First-principles data

| Compound | Space group | Case | Functional | Remark | Result |
|---|---|---|---|---|---|
| Lu4SiSe3 | I4/mmm | on the lattice of Y4SiSe3 | r2SCAN meta-GGA | - | average DOS within approximately ±0.2 eV of the Fermi level 0.317 states/eV per atom |
| Zr3RuZn2 | I4/mmm | I4/mmm order with 67% unlike pairs | AM05 | - | average DOS within approximately ±0.4 eV of the Fermi level 0.641 states/eV per atom |
| Mg3Zn3S2Se4 | P3m1 | at 4 GPa | WC | - | effective mass of electrons 0.17 m₀ |
| SnPtS3Te | P3m1 | - | HSE06 hybrid DFT | doubtful: it includes the strain energy of another functional's geometry | formation energy per atom -0.24 eV/atom |